First-principles data

Q: What does r²SCAN+D4 give for Al₂GaInO₆ (R3)?
A: The compression modulus is 226 GPa.

Task: estimate the PBEsol+U result for O₆Sr₂TeZn (Fm-3m).
Answer: compression modulus 140 GPa

Q: What does MACE-MPA-0 (machine-learned potential) give for Ge₃Si₂Sn (P3m1)?
A: The compression modulus is 69 GPa.

Q: What does DFT (LDA) give for PbSe₄Sn₃ (Pm-3m)?
A: The compression modulus is 62 GPa.

Task: estimate the DFT-PBEsol result for Al₃GaIn₂P₆ (Cm).
Answer: compression modulus 79 GPa

Q: What does DFT-PBE give for rock-salt SeSr?
A: The compression modulus is 41 GPa.
In the lab, it shows a bulk modulus of 46.7 GPa (298 K, isothermal).

Q: What does MACE-MPA-0 (machine-learned potential) give for Sn (I4/mmm)?
A: The compression modulus is 34 GPa.
As measured, Sn (tetragonal, I41/amd) has a bulk modulus of 55.4 GPa (298 K).

Q: What does SevenNet-0 (machine-learned potential) give for CSeTa₂ (P-6m2)?
A: The compression modulus is 248 GPa.

Q: What does DFT-PBEsol give for TiMo6 (C2/m)?
A: The compression modulus is 253 GPa.

Q: What does SevenNet-0 (machine-learned potential) give for CoCuSi₂ (Pmc2₁) (remark: doubtful: it relaxed to a cell whose proportions differ from the given one's by over 8%)?
A: The compression modulus is 146 GPa.

Task: estimate the DFT-PBEsol result for Al₁₂NbTiW₂ (I4/mmm).
Answer: compression modulus 138 GPa

Q: What does EAM (force field) give for Fe3Ni2 (R-3m)?
A: The compression modulus is 148 GPa.
As measured, Fe0.60Ni0.40 (alloy, Fm-3m) has a bulk modulus of 129 GPa (paramagnetic-state modulus).

Task: estimate the rigid-ion Morse (force field) result for Zr2SnGeO8 (Immm).
Answer: compression modulus 251 GPa

Task: estimate the MACE-MPA-0 (machine-learned potential) result for N₆NbTi₅ (C2/m).
Answer: compression modulus 256 GPa

Q: What does PET-OMat-S (machine-learned potential) give for Hf₄N₅Ti (R-3m)?
A: The compression modulus is 250 GPa.

Q: What does Stillinger-Weber (force field) give for Hg5Se4Te (I-4m2)?
A: The compression modulus is 49 GPa.

Q: What does MACE-MPA-0 (machine-learned potential) give for Al₄AsBi₃O₁₂ (R3m)?
A: The compression modulus is 111 GPa.

Q: What does MACE-MPA-0 (machine-learned potential) give for W2MoSi6 (C2/m)?
A: The compression modulus is 289 GPa.

Task: estimate the r²SCAN+D4 result for rock-salt CdS.
Answer: compression modulus 86 GPa
In the lab, CdS (P63mc) shows a bulk modulus of 59 GPa.

Q: What does PET-OMAD-S (machine-learned potential) give for In₃N₈Sc₃Y₂ (Cmm2)?
A: The compression modulus is 177 GPa.

Task: estimate the MACE-MPA-0 (machine-learned potential) result for Al₂B₄MnV₃ (Cm).
Answer: compression modulus 235 GPa

Task: estimate the PET-MAD-S 1.6 (machine-learned potential) result for Cd₃Os₄Si₃ (C2/m).
Answer: compression modulus 179 GPa

Q: What does PET-OMAD-S+D3(BJ) (machine-learned potential) give for Al₄InP₅ (R3m)?
A: The compression modulus is 83 GPa.

Task: estimate the DFT-r2SCAN result for InGaSb2 (P3m1).
Answer: compression modulus 47 GPa

Task: estimate the PBE+D3(BJ) result for C₂Ge₃O₄Si (C2).
Answer: compression modulus 68 GPa

Task: estimate the PET-MAD-S 1.6 (machine-learned potential) result for Ge₄Pb₂SiSn (Amm2).
Answer: compression modulus 52 GPa

Q: What does GFN1-xTB (tight binding) give for B₃NP₂ (Cmc2₁)?
A: The compression modulus is 214 GPa.

Task: estimate the PET-MAD-S 1.6 (machine-learned potential) result for Bi₈K₃Rb (P-4m2).
Answer: compression modulus 31 GPa

Task: estimate the PET-OMat-S (machine-learned potential) result for BaPbS₄Sn₂ (C2/m).
Answer: compression modulus 37 GPa

Task: estimate the DFT-PBEsol result for Ag₂Li (P-3m1).
Answer: compression modulus 75 GPa

Q: What does PET-OMat-S (machine-learned potential) give for NiPdSi₂ (Pmn2₁)?
A: The compression modulus is 150 GPa.

Task: estimate the DFT-PBEsol result for Ga₆N₅P (P31m).
Answer: compression modulus 161 GPa